Calculated properties

| crystal | symmetry | method | result |
|---|---|---|---|
| Be2Am2GeO7 | P-421m | DFT-r2SCAN | basal-plane hole effective mass 25 mₑ; c-axis hole mass mh,c 26 mₑ |
| RbPmMgBr6 | P-31c | r²SCAN+rVV10 | basal-plane hole effective mass 6.5 mₑ; c-axis hole mass mh,c 4.9 mₑ |
| BiCrGeO6 | P42nm | r²SCAN+U | basal-plane hole effective mass 3.2 mₑ |
| CoPdP2O7 | C2 | r²SCAN+U | effective mass of holes in a direction inclined at 13° to [10−1] 5.6 mₑ; b-axis hole effective mass 12 mₑ; effective mass of holes in a direction inclined at 12° to [101] 26 mₑ |
| ZnIrF6 | P-31c | DFT-r2SCAN | basal-plane hole effective mass 13 mₑ |
| CuSe4S2Br2 | P-1 | r²SCAN+rVV10 | mh* (13° from b*) 2.3 mₑ; mh at 13° to [001] 4.1 mₑ; m* of holes at 13° from the a-axis 4.7 mₑ |
| AgTeO3 | P21/c | DFT-r2SCAN | effective mass of holes in a direction inclined at 4° to [101] 5.5 mₑ; b-axis hole effective mass 6.3 mₑ; m* of holes at 21° from the a-axis 7.1 mₑ |
| LiLaO2 | P21/c | DFT-r2SCAN | effective mass of holes in a direction inclined at 6° to [101] 1.1 mₑ; effective mass of holes in a direction inclined at 7° to [10−1] 3.1 mₑ; b-axis hole effective mass 11 mₑ |